1. bixbyite indium(III) oxide, pair made of a C-for-O substitution and a Ga-for-In substitution (CO–GaIn), charge +3, spin 1/2, on the In site with 6 O at a mean 2.19 Å, about C1 symmetry, nucleus: In with 5 O at 2.08 to 2.19 Å, 4.11 Å from the atom with the most spin: DD-PBE0 on HSE06 geometries (remark: probably depends on the cell's size) e²Qq/h of ¹¹⁵In -187 MHz, spin density integrated over the atom's Voronoi cell 0.075 electrons